First-principles data

Calculations on the reaction O-SiH2I* + H2O → O-SiH2(OH)* + HI (co-reactant's ligand exchange; following O-H* + SiH2I2 → O-SiH2I* + HI; the grafted Si is bonded to one O of the surface) on α-cristobalite SiO2(101) with 4.9 single silanols per nm² (1.63 nm² cell) with transition-state theory on r2SCAN+rVV10 (remark: this method missed its lab check on barriers) yield a log10 of the rate constant of crossing the barrier in s⁻¹ (from the adsorbed state, 300 °C) of 7.0 and a log10 of the rate constant of crossing the barrier in s⁻¹ (from the adsorbed state, 400 °C) of 7.7.